DFT results

compound  space group  functional  formation enthalpy [eV atom⁻¹]
orthorhombic AlGe₂As  #25  DFT (r2SCAN)  -0.28